First-principles data

r2SCAN run on Hf2OsH2 (hafnium osmium hydride) [I4/mmm] finished: Fermi-level DOS projected onto Hf 5d orbitals (per eV per Hf atom) = 0.21, Fermi-level DOS projected onto Os 5d orbitals (per eV per Os atom) = 0.083, Fermi-level DOS projected onto H 1s orbitals (per eV per H atom) = 0.002
r2SCAN run on MgZrFe4 intermetallic [F-43m] finished: Fermi-level DOS projected onto Zr 4d orbitals (per eV per Zr atom) = 0.89, Fermi-level DOS projected onto Fe 3d orbitals (per eV per Fe atom) = 1.13
r2SCAN run on SrLaIn4 intermetallic [Imm2] finished: Fermi-level DOS projected onto Sr 4d orbitals (per eV per Sr atom) = 0.59, Fermi-level DOS projected onto La 5d orbitals (per eV per La atom) = 1.11, Fermi-level DOS projected onto La 4f orbitals (per eV per La atom) = 0.088, Fermi-level DOS projected onto In 5s orbitals (per eV per In atom) = 0.058, Fermi-level DOS projected onto In 5p orbitals (per eV per In atom) = 0.28
r2SCAN run on SrCdInGa2 intermetallic [I-4m2] finished: Fermi-level DOS projected onto Sr 4d orbitals (per eV per Sr atom) = 0.27, Fermi-level DOS projected onto Cd 4d orbitals (per eV per Cd atom) = 0.011, Fermi-level DOS projected onto In 5s orbitals (per eV per In atom) = 0.048, Fermi-level DOS projected onto In 5p orbitals (per eV per In atom) = 0.14, Fermi-level DOS projected onto Ga 4s orbitals (per eV per Ga atom) = 0.023, Fermi-level DOS projected onto Ga 4p orbitals (per eV per Ga atom) = 0.26